Calculated properties

Compound & Space group & Case & Theory & Remark & Result \\
\hline
rock salt TbN & - & free carriers (electrons) & HSE06 & - & thermoelectric power at 300 K and a carrier density of 1e+18 cm⁻³ -422 μV K⁻¹; thermoelectric power at 300 K and a carrier density of 1e+19 cm⁻³ -230 μV K⁻¹; thermoelectric power at 300 K and a carrier density of 1e+20 cm⁻³ -79 μV K⁻¹ \\
PbSnTe2 & R-3m & holes & HSE06 + spin-orbit coupling & - & thermoelectric power at 300 K and a carrier density of 1e+18 cm⁻³ 191 μV K⁻¹; thermoelectric power at 300 K and a carrier density of 1e+19 cm⁻³ 103 μV K⁻¹; thermoelectric power at 300 K and a carrier density of 1e+20 cm⁻³ 103 μV K⁻¹; thermoelectric power at 300 K and a carrier density of 1e+21 cm⁻³ 41 μV K⁻¹ \\
orthorhombic SrZrSe$_3$ & #62 & free carriers (electrons) & HSE06 + spin-orbit coupling & - & thermoelectric power at 300 K and a carrier density of 1e+18 cm⁻³ -436 μV K⁻¹; thermoelectric power at 300 K and a carrier density of 1e+19 cm⁻³ -243 μV K⁻¹; thermoelectric power at 300 K and a carrier density of 1e+20 cm⁻³ -87 μV K⁻¹; thermoelectric power at 300 K and a carrier density of 1e+21 cm⁻³ -17 μV K⁻¹ \\
trigonal KLaFe(CN)$_6$ & #163 & free carriers (electrons) & r2SCAN + spin-orbit coupling & The electrons are so heavy that they may hop rather than move in bands, which the calculation assumes & thermoelectric power at 300 K and a carrier density of 1e+18 cm⁻³ -873 μV K⁻¹; thermoelectric power at 300 K and a carrier density of 1e+19 cm⁻³ -674 μV K⁻¹; thermoelectric power at 300 K and a carrier density of 1e+20 cm⁻³ -476 μV K⁻¹; thermoelectric power at 300 K and a carrier density of 1e+21 cm⁻³ -275 μV K⁻¹ \\